| Formula | Space group | Case | Functional | Remark | Result |
|---|---|---|---|---|---|
| cubic Au (gold) | Fm-3m | (111) face, 11.8 Å thick film | DFT (PBEsol) | - | D(E) averaged from about 0.2 eV below to about 0.2 eV above EF 0.302 states/eV per atom |
| Cu2TlSe2 | I4/mmm | (100) surface, 3.8 Å film | DFT (PBEsol) | - | D(E) averaged from about 0.2 eV below to about 0.2 eV above EF 0.318 states/eV per atom |
| WMoC | P21/c | (001) surface, 12.2 Å film | r²SCAN+rVV10 | - | D(E) averaged from about 0.2 eV below to about 0.2 eV above EF 0.567 states/eV per atom |
| rhombohedral Ti2CN(10-10) | R-3m | 4.3 Å thick film | PW91 | - | D(E) averaged from about 0.2 eV below to about 0.2 eV above EF 0.543 states/eV per atom |
| hexagonal ReSTe | P63mc | atomically thin sheet, number of layers: 3 | DFT (PBE) | - | D(E) averaged from about 0.2 eV below to about 0.2 eV above EF 0.808 states/eV per atom |
| monoclinic TiGeSi(010) | C2/c | 8.3 Å thick film | RPBE | - | D(E) averaged from about 0.2 eV below to about 0.2 eV above EF 0.535 states/eV per atom |
| rock-salt titanium(III) nitride(001) | Fm-3m | 10.6 Å thick film | PW91 | - | D(E) averaged from about 0.2 eV below to about 0.2 eV above EF 0.441 states/eV per atom |
| IrCu5 | C2/m | - | DFT (PBE) | - | D(E) averaged from about 0.2 eV below to about 0.2 eV above EF 0.569 states/eV per atom |
| tetragonal LuNi2B2C (lutetium nickel borocarbide) | I4/mmm | (100) face, 6.8 Å thick film | WC | - | D(E) averaged from about 0.2 eV below to about 0.2 eV above EF 0.467 states/eV per atom |
| orthorhombic HfNb2CN2 | Imm2 | - | DFT (PBEsol) | - | D(E) averaged from about 0.2 eV below to about 0.2 eV above EF 0.309 states/eV per atom |
| CoSi2 (cobalt disilicide) | - | (111)-cut slab, ≈9 Å thick, Si → W substitution at the outermost Si sites | DFT (PBEsol) | - | D(E) averaged from about 0.2 eV below to about 0.2 eV above EF 0.462 states/eV per atom; spin polarisation of the electronic states near the Fermi level 51.61 %; maximum local spin moment 0.360 μ_B |
| rhombohedral TiTe2 (titanium(IV) telluride) | R3m | atomically thin sheet, number of layers: 2 | PBE+SOC | - | D(E) averaged from about 0.2 eV below to about 0.2 eV above EF 0.484 states/eV per atom |
| Ag | - | (0001) film, about 14 Å thick, with Rh for the outermost Ag | DFT (PBE) | - | D(E) averaged from about 0.2 eV below to about 0.2 eV above EF 1.027 states/eV per atom; spin polarisation of the electronic states near the Fermi level -47.79 % |
| orthorhombic MoCo2B4(001) | Immm | 18.6 Å thick film | r2SCAN meta-GGA | - | D(E) averaged from about 0.2 eV below to about 0.2 eV above EF 0.325 states/eV per atom |
| orthorhombic WMoTe4 | Pmn21 | atomically thin sheet, number of layers: 3 | optB86b-vdW | - | D(E) averaged from about 0.2 eV below to about 0.2 eV above EF 0.259 states/eV per atom |
| CsMn2P2 | I4/mmm | (101) surface, 3.6 Å film | DFT (PBEsol) | doubtful | D(E) averaged from about 0.2 eV below to about 0.2 eV above EF 0.389 states/eV per atom; spin polarisation of the electronic states near the Fermi level -48.40 % |